DFT results

GaIn₃As₃P system at a strain level of −1 percent / golden rule with model ε(q) on k·p from HSE with spin-orbit coupling, exact exchange interpolated by composition / log10 of the direct hole-hole-electron Auger recombination coefficient -28.26 cm⁶/s